Compound; Space group; System; Functional; Remark; Result; expt.
InAu2Sb3; #156; -; DFT-PBE; -; "density 7.595 g/cm³; mean distance to the nearest neighbour 2.719 Å; lattice constant a 4.544 Å; lattice constant c 10.69 Å; mean distance from the Au site to its 4 nearest neighbours 2.704 Å"; -
Pb2BiTaO6; #87; -; LAK; -; electron effective mass 0.41 electron masses; -
Ba2PbGeF12; C2/m; -; SCAN; doubtful: it includes the strain energy of another functional's geometry; formation energy -3.13 eV per atom; -
B6N5P; Cm; +2% biaxial strain in the (010) plane; GFN1-xTB (tight binding); -; volume 7.1 Å³ per atom; -
AgWP2Se6; #5; -; DFT (LDA); -; density of states within about 0.2 eV of the Fermi level 0.530 states/eV per atom; -
Pb2ZrNbO6; #123; -; WC; -; density of states within about 0.2 eV of the Fermi level 0.371 states/eV per atom; -
CsCl-type PdTi; -; -; DFT-PBE; -; "density of states within about 0.2 eV of the Fermi level 1.613 states/eV per atom; mean Fermi velocity 3.431 10⁵ m/s; elastic constant C11 122.9 GPa; elastic constant C12 168.0 GPa; elastic constant C44 45.51 GPa"; -
NbSSe; -; sheet, +3% uniaxial strain in its plane, at right angles to a shortest lattice vector; CHGNet 0.3.0 (machine-learned potential); -; "energy relative to the unstrained cell 3.082 meV/atom; uniaxial stress, positive in tension 1.055 N/m"; -
YNbB4; Pmmm; -; DFT-PBEsol; -; formation energy -0.76 eV per atom; -
Co2Ag2AlAs; #156; +1.5% uniaxial strain parallel to [0001]; DFT-PBE; -; calculated band gap 0.00 eV; -
MnCo2Pt; Pmm2; -; DFT (LDA); -; "density of states within about 0.2 eV of the Fermi level 1.560 states/eV per atom; mean Fermi velocity 1.845 10⁵ m/s; spin polarisation near the Fermi level 11.20 %; largest spin moment on one atom 2.858 μB"; -
scandium monogermanide; #63; biaxially strained by -0.5% in the (100) plane; BLYP; -; "density of states within about 0.2 eV of the Fermi level 0.522 states/eV per atom; mean Fermi velocity 4.148 10⁵ m/s"; -
ZnGaAlSe4; I-4; at 0.5 GPa; PET-OMat-S+D3(BJ) (machine-learned potential); -; volume 23.4 Å³ per atom; -
B4Al4N5P3; #6; -; PET-OMat-S (machine-learned potential); -; lowest optical phonon at the zone centre (negative if imaginary) 89.49 cm⁻¹; -
tetragonal spinel lithium zinc niobate; -; biaxially strained by -1% in the (100) plane; DFT-PBEsol; -; "lattice constant c 8.264 Å; density 5.020 g/cm³; mean distance to the nearest neighbour 1.925 Å; shortest distance from Zn to its first shell of neighbours 1.945 Å; longest distance from Zn to its first shell of neighbours 1.965 Å; strain normal to the (100) plane 0.822 %"; unstrained LiZnNbO4 (tetragonally distorted spinel, P4122): c = 8.402 Å
KGdCr2O6; #123; biaxially strained by -4.5% in the (001) plane; SCAN; -; magnetic moment 1.10 μB per atom; -